| crystal | case | functional | remark | I_IR per cell (E ⊥ surface) [km/mol] |
|---|---|---|---|---|
| bare silicon (001) surface with a 2×1 reconstruction | band of the antisymmetric Si-C stretch of C bonded to four Si (the higher in wavenumber of 2 such; one mode per cell) at the reacting site after the step Si2H6(g) → Si2H5* + H* (at the two atoms of one dimer (bare Si and bare C)), 2.4 nm² cell | rev-vdW-DF2 | not checked against measurements; the product may have lower forms; less sure, as it couples to atoms that were held | 0.0 |